{"formula": "zinc-blende AlP", "sg": "F-43m", "case": "vacancy on P's site, charge +3, no free-carrier scattering", "xc": "PBEsol (partly with r2SCAN force constants) + T-matrix and Boltzmann transport", "remark": "the same calculation in r2SCAN missed its lab check on dopants that give free carriers; the defect's scattering is probably a little low; a lower structure may have been missed; this charge state may not be the stable one", "threshold defect concentration (lowering the lattice thermal conductivity at 300 K by 10%) [cm⁻³]": 3.6e+18, "threshold defect concentration (lowering the lattice thermal conductivity at 300 K by 50%) [cm⁻³]": 5e+19}
{"formula": "4H-SiC", "sg": "#186", "case": "Ga substitutional on C, hexagonal C position in the 4H lattice, charge q = +2, 3 unpaired e⁻, free-carrier scattering omitted, directional avg.", "xc": "PBEsol (partly with r2SCAN force constants) + T-matrix and Boltzmann transport", "remark": "the same calculation in r2SCAN missed its lab check on dopants that give free carriers; the defect's scattering is probably a little low; leaves out scattering by the defect's spin or reorientation; from a small supercell, whose images affect the defect strongly", "threshold defect concentration (lowering the lattice thermal conductivity at 300 K by 10%) [cm⁻³]": 1.3e+18, "threshold defect concentration (lowering the lattice thermal conductivity at 300 K by 50%) [cm⁻³]": 4.1e+19}
{"formula": "B3 AlAs", "case": "Si substitutional on As, q = -1, without phonon-carrier scattering", "xc": "HSE06 (partly with r2SCAN force constants) + T-matrix and Boltzmann transport", "remark": "the same calculation in r2SCAN missed its lab check on dopants that give free carriers; the defect's scattering is probably a little low", "threshold defect concentration (lowering the lattice thermal conductivity at 300 K by 10%) [cm⁻³]": 1.5e+19, "threshold defect concentration (lowering the lattice thermal conductivity at 300 K by 50%) [cm⁻³]": 2.3e+20}
{"formula": "zinc-blende GaP", "sg": "F-43m", "case": "Si on P's site, charge -1, no free-carrier scattering", "xc": "HSE06 (partly with r2SCAN force constants) + T-matrix and Boltzmann transport", "remark": "the same calculation in r2SCAN missed its lab check on dopants that give free carriers; the defect's scattering is probably a little low", "threshold defect concentration (lowering the lattice thermal conductivity at 300 K by 10%) [cm⁻³]": 6.1e+19}
{"formula": "zincblende AlSb", "case": "Cu substitutional on Al, q = -2, without phonon-carrier scattering", "xc": "HSE06 (partly with r2SCAN force constants) + T-matrix and Boltzmann transport", "remark": "the same calculation in r2SCAN missed its lab check on dopants that give free carriers; the defect's scattering is probably a little low", "threshold defect concentration (lowering the lattice thermal conductivity at 300 K by 10%) [cm⁻³]": 7.5e+18, "threshold defect concentration (lowering the lattice thermal conductivity at 300 K by 50%) [cm⁻³]": 1.1e+20}
{"formula": "ZnInGaO4", "sg": "R3m", "case": "V on Zn's site, ordered model, charge +3, no free-carrier scattering, averaged over directions", "xc": "PBEsol (partly with r2SCAN force constants) + T-matrix and Boltzmann transport", "remark": "the same calculation in r2SCAN missed its lab check on dopants that give free carriers; the defect's scattering is probably a little low; the real, disordered material conducts heat much less well", "threshold defect concentration (lowering the lattice thermal conductivity at 300 K by 10%) [cm⁻³]": 2.1e+19, "threshold defect concentration (lowering the lattice thermal conductivity at 300 K by 50%) [cm⁻³]": 4.4e+20}
{"formula": "cubic diamond (C)", "case": "substitutional Ge impurity, charge-neutral", "xc": "r2SCAN + T-matrix and Boltzmann transport", "remark": "this method missed its lab check", "threshold defect concentration (lowering the lattice thermal conductivity at 300 K by 10%) [cm⁻³]": 1.4e+18, "threshold defect concentration (lowering the lattice thermal conductivity at 300 K by 50%) [cm⁻³]": 2.2e+19}
{"formula": "w-AlN", "case": "Ru substitutional on Al, q = +1, without phonon-carrier scattering, orientational average", "xc": "r2SCAN + T-matrix and Boltzmann transport", "remark": "this method missed its lab check on dopants that give free carriers; the defect's scattering is probably a little low", "threshold defect concentration (lowering the lattice thermal conductivity at 300 K by 10%) [cm⁻³]": 2.5e+18, "threshold defect concentration (lowering the lattice thermal conductivity at 300 K by 50%) [cm⁻³]": 5e+19}
{"formula": "diamond-cubic Ge", "sg": "#227", "case": "substitutional Li impurity, q = -3, Li displaced from the lattice site on relaxation, similar to a vacancy–interstitial complex, without phonon–carrier scattering", "xc": "r2SCAN + T-matrix and Boltzmann transport", "remark": "this method missed its lab check on dopants that give free carriers; rough, as its electronic state depends on the k-points; rough, as an atom is too loosely held to be harmonic; sensitive to a small gap between the defect's levels", "threshold defect concentration (lowering the lattice thermal conductivity at 300 K by 10%) [cm⁻³]": 3.1e+18, "threshold defect concentration (lowering the lattice thermal conductivity at 300 K by 50%) [cm⁻³]": 4.6e+19}
{"formula": "ZB InP", "case": "vacancy on P's site, q = +1, without phonon-carrier scattering", "xc": "HSE06 (partly with r2SCAN force constants) + T-matrix and Boltzmann transport", "remark": "the same calculation in r2SCAN missed its lab check on dopants that give free carriers; the defect's scattering is probably a little low; a lower structure may have been missed; this charge state may not be the stable one", "threshold defect concentration (lowering the lattice thermal conductivity at 300 K by 10%) [cm⁻³]": 4.6e+17, "threshold defect concentration (lowering the lattice thermal conductivity at 300 K by 50%) [cm⁻³]": 9.9e+18}
{"formula": "monoclinic HfO2", "sg": "#14", "case": "Fe substitutional on Hf, charge state -1, 5 unpaired electrons, free-carrier scattering neglected, directionally averaged", "xc": "r2SCAN + T-matrix and Boltzmann transport", "remark": "this method missed its lab check on dopants that give free carriers; the defect's scattering is probably a little low; leaves out scattering by the defect's spin or reorientation; the host's anharmonic force constants fit less well than usual", "threshold defect concentration (lowering the lattice thermal conductivity at 300 K by 10%) [cm⁻³]": 8.6e+19}
{"formula": "α-Ga2O3", "sg": "#167", "case": "Ti substitutional on Ga, q = +1, without phonon-carrier scattering, orientational average", "xc": "r2SCAN + T-matrix and Boltzmann transport", "remark": "this method missed its lab check on dopants that give free carriers; the defect's scattering is probably a little low", "threshold defect concentration (lowering the lattice thermal conductivity at 300 K by 10%) [cm⁻³]": 3.6e+20}